Calculated properties

nickel disilicide (NiSi2) (Fm-3m), substitutional F (F_Ni) in the off-centre configuration by PBEsol + defect scattering theory (remark: not checked against measurements; the real crystal may never be dilute in its defects) -> residual resistivity per atomic percent in the dilute limit 29.4 μΩ cm per at.%
wurtzite AlN alloyed with Ga and La at 4.17% and 4.17% of the cation sites, respectively, zero stress, one Al44Ga2La2N48 special quasirandom structure (SQS), single-domain by DFT (LDA) (remark: not checked against measurements) -> second-order elastic constant C11 354 GPa, second-order elastic constant C12 142 GPa, second-order elastic constant C13 114 GPa, second-order elastic constant C33 350 GPa, second-order elastic constant C44 99 GPa
a-HfO2 with an OH site density of 6.7 sites/nm², inhibitor layer of pinacolborane (bound by HBpin + H* → BC6H12O2* + H2), cell footprint 1.19 nm² by optB88-vdW//r²SCAN+rVV10 (remark: r2SCAN+rVV10 missed its lab check on layers' densities and losses; one patch of a glass that a learned potential made; sensitive to the site; the full layer is bonded otherwise than a lone molecule) -> reaction energy per added molecule from 2.5 to 3.3 per nm² -1.27 eV, reaction energy per added molecule from 3.3 to 4.2 per nm² 0.95 eV
N2 adsorbed on Mo/Si-terminated tetragonal MoSi2(110) by r²SCAN+rVV10//rev-vdW-DF2 (remark: the same calculation in rev-vdW-DF2 missed its lab check on binding energies) -> harmonic free energy of adsorption at 10 Pa and 200 °C 0.09 eV, harmonic free energy of adsorption at 10 Pa and 300 °C 0.31 eV, harmonic free energy of adsorption at 10 Pa and 400 °C 0.53 eV
low-density a-InGaZnO4 (ρ = 5.53 g/cm³), O atom (bonded to 2 In, 1 Ga and 1 Zn; 3.50 Å from the defect) at interstitial H (charge +1; as a hydroxyl; nearest metals Zn at 2.5 Å, Ga at 2.7 Å, In at 2.8 Å, Zn at 2.9 Å and Zn at 3.0 Å) by LAK on r²SCAN geometries (remark: such values missed their lab check; a learned potential made the glass) -> ¹⁷O quadrupole coupling constant (C_Q) 1.12 MHz
lithium–silver neutral-atom pair in isolation, lowest electronic state located, positive if the negative end points away from Ag by scalar-relativistic r²SCAN -> electric dipole moment at an internuclear distance of 0.8 Å -5.25 D, electric dipole moment at an internuclear distance of 0.9 Å -5.57 D, electric dipole moment at an internuclear distance of 1 Å -4.71 D, electric dipole moment at an internuclear distance of 1.1 Å -3.94 D, electric dipole moment at an internuclear distance of 1.2 Å -3.54 D, electric dipole moment at an internuclear distance of 1.3 Å -3.39 D
amorphous InGaZnO4 with an amorphous SiO2 overlayer, Si atom (bonded to 3 O at 1.64 to 1.68 Å and 1 N at 1.69 Å; bonded to the added N; at the interface) at an O vacancy with added N (charge -1; 0.9 Å into the amorphous InGaZnO4 from the interface) in a stack by PBEsol ΔSCF on HSE06 geometries (remark: atoms' shifts narrowly missed their lab check; one small model of the interface; the frozen core made Si's shifts 12% too large in test molecules) -> Si 2p CLS vs. the same atom with the defect absent -0.91 eV, Si 2p initial-state shift referenced to the same atom without the defect -0.75 eV, final-state (screening) contribution to the Si 2p binding energy shift relative to the same atom in the defect-free structure -0.16 eV
(0001) face of AlN with three quarters of its outermost aluminum atoms bound to NH2 and the remainder to NH3, surface N atom (bonded to 3 H; 2.8 Å above the adsorbate-free surface's top heavy atom) beside reacted HF (split into F (on Al) and H (on N)), adsorbate coverage of 1.00 per nm² by HSE06 ΔSCF on r²SCAN+rVV10 geometries (remark: its lab check passed, but had no case like this; the slab has an unscreened polarization field; the slab's own field lowers the top's lines by roughly 0.55 eV against the substrate's; other products may be lower) -> binding energy Eb of the nitrogen 1s level with respect to the vacuum level of the surface without adsorbates (calibrated to one measured line) 403.77 eV, N 1s chemical shift referenced to the substrate's own N 1s line 3.01 eV
Al2O3 (amorphous, 7.2 surface OH per nm²), C atom (bonded to 3 H and Si; one of 3 alike) of intact adsorbed SiMe3F, adsorbate coverage of 0.90 per nm² by r²SCAN+rVV10 (remark: one small patch, and a learned potential made the glass; the surface is metastable, as it has a lower form) -> C-H bond distance 1.09 Å, C-Si bond distance 1.85 Å, vertical distance above the highest heavy atom of the adsorbate-free surface 0.7 Å
gas-phase oxidative addition of HCl to NiCl2 to form NiHCl3 by r²SCAN-D4//ωB97X-D3(BJ) (remark: the same calculation in ωB97M-V missed its lab check on transition metals' reaction enthalpies; a species has a lower, rearranged form) -> molar reaction enthalpy ΔrH at T = 298 K 167.2 kJ/mol
gaseous W(CO)2(NO)⁺, cation of: dicarbonyl(nitrosyl)tungsten by ωB97M-V//ωB97X-D3(BJ) -> 2S+1 (ground state) 1
gas-phase reaction InI3 + HF → InFI2 + HI by transition-state theory on CCSD(T)//ωB97M-V (remark: not checked against measurements; the saddle lies below the separated products; the barrier from the reactants' complex may be much higher) -> log10 of the pseudo-first-order rate coefficient (s⁻¹) at 200 °C under 100 Pa of the co-reactant -2.6, log10 of the pseudo-first-order rate coefficient (s⁻¹) at 300 °C under 100 Pa of the co-reactant -1.6, log10 of the pseudo-first-order rate coefficient (s⁻¹) at 400 °C under 100 Pa of the co-reactant -0.8
polar orthorhombic (Pca21) HfO2 with Sm on 18.8% of the cation sites and compensating vacancies on 4.69% of the O sites, stress-free, one quasi-random Hf26Sm6O61 cell by DFT-PBEsol (remark: the polar phase is strongly distorted) -> mean static dielectric constant at fixed strain 25.8, ε11^S (static, a = long axis) 22.5, clamped static relative permittivity along b 25.5, clamped static relative permittivity along the polar axis c 29.4
reaction Al(hfac)* → Al* + hfac* on Rh(211), hfac: hexafluoroacetylacetonate by r²SCAN+rVV10//rev-vdW-DF2 (remark: this method puts whole depositions too far uphill; the slab's lower magnetic state isn't used) -> energy of reaction with all species adsorbed separately 1.06 eV
interstitial oxygen in amorphous indium gallium zinc oxide (In:Ga:Zn = 3:1:2), at a site where it rests at charge 0 as a peroxide ion, with O bonded to Ga at 1.95 Å, Zn at 2.38 Å, and O bonded to Zn at 1.98 Å, In at 2.40 Å, In at 2.50 Å, Fermi level at the conduction band minimum, against ½O2 by DD-PBE0 (remark: a learned potential made the glass; not checked against measurements, and a related check on crystals missed; one site in one model; includes a lasting rearrangement of the glass) -> defect formation energy E^f[X^q] for q = -2 -1.44 eV
CH3NCH2 adsorbed on Al-terminated Al3Ti(110) by r²SCAN+rVV10//rev-vdW-DF2 (remark: the same calculation in rev-vdW-DF2 missed its lab check) -> surface binding energy of the adsorbate, Eb (negative if bound) -1.42 eV, formation energy taking CH4(g), NH3(g) and H2(g) as reference states 2.07 eV
P at the Ir/TaN coincidence phase boundary, (111) plane of Ir against the Ta-terminated (0001) plane of WC-type TaN, most stable solute position, Γ = 1/1.02 atoms/nm², 16:13 interface supercell, twisted by 13.9°, TaN lattice strained 2.7% and 2.7% by DFT-r2SCAN (remark: an idealized interface, with no sites tried inside the TaN) -> d_min(P-Ir) at the P solute 2.41 Å, d_min(P-Ta) at the P solute 2.60 Å, Bader charge of the P solute -0.07 e, Voronoi volume of the P solute 13.3 Å³
the gas-phase dissociative ionization e⁻ + Si(NsBu2) → Si⁺ + NsBu2 + 2 e⁻ by r²SCAN-D4//ωB97X-D3(BJ) (remark: not checked against measurements) -> thermochemical threshold at 0 K 11.94 eV
the fourth transition state in the aqueous cleavage of the Si-O bond of Si(OSiH3)2(OH)-OSiH3 (a cluster model of SiO2) by water (helped by F⁻), 3 further explicit waters, etchant at 1 mol/L, associative path; at this point: Si-O breaks by ωB97M-V/SMD//B3LYP-D4 -> bond order (Wiberg) of the Si–O linkage to the departing fragment 0.23, IAO charge on the central Si atom 1.88 e, intrinsic atomic orbital (IAO) charge of the departing oxygen -0.87 e
interstitial Li in a-Si:H with 10 at.% H, charge: +1, configurational average over supercells by PBEsol on r²SCAN geometries (remark: not checked against measurements; a learned potential made the glass; a saddle is unconfirmed) -> migration barrier over 10 Å from the lowest-energy site 0.67 eV
the gas-phase reaction CuCl2 → CuCl + Cl by PBE0-D3(BJ) -> Cu-Cl bond length to the leaving ligand in the reactant 2.043 Å, sum of Wiberg-Mayer bond orders to the leaving ligand 0.69, relaxed force constant of the dissociating bond 266 N/m, atoms-in-molecules (AIM) charge on the leaving ligand in the reactant -0.47 e, De to unrelaxed fragments 269 kJ/mol
gas-phase electron–MoCl5(NH2) collision process yielding the MoCl4(NH2)⁺ fragment ion, a neutral Cl atom and 2 free electrons by B2GP-PLYP-D3(BJ)//ωB97X-D3(BJ) (remark: not checked against measurements) -> thermochemical threshold at 0 K 10.10 eV
SiO2 (amorphous, 4.1 surface OH per nm²), C atom (in a molecule with no bond to the surface; bonded to 3 H and C) of intact adsorbed SiMe3(OEt), adsorbate coverage of 0.69 per nm² by r²SCAN ΔSCF on r²SCAN+rVV10 geometries (remark: not checked against measurements; one small patch, and a learned potential made the glass; the surface is metastable, as it has a lower form) -> core-level C 1s binding-energy shift (relative to C bonded to 3 H and C in gaseous SiMe3(OEt)) -0.21 eV, initial-state part of the C 1s shift (relative to C bonded to 3 H and C in gaseous SiMe3(OEt)) 0.52 eV, final-state (screening) part of the C 1s shift (relative to C bonded to 3 H and C in gaseous SiMe3(OEt)) -0.73 eV
non-crystalline In-Ga oxide of metal composition In:Ga = 1:5, O atom (bonded to 1 In and 2 Ga; 3.52 Å from the defect) at an O vacancy holding one H (charge -1; as H on metal; the missing O was bonded to 3 Ga; nearest metals Ga at 1.9 Å, Ga at 2.0 Å, Ga at 2.6 Å, Ga at 3.2 Å and Ga at 3.4 Å) by DFT-r2SCAN (remark: not checked against measurements; a learned potential made the glass; metals trap two of the electrons, and in HSE06 such forms are almost never as stable as charge +1; without the cell's charged background, about 0.2 eV higher per unit of positive charge; with the core hole its sign may differ) -> O 1s BE shift (initial state only) vs. mean O BE of the defect-free film -0.43 eV, O 1s binding energy shift in the initial-state approximation, relative to the same atom without the defect -0.09 eV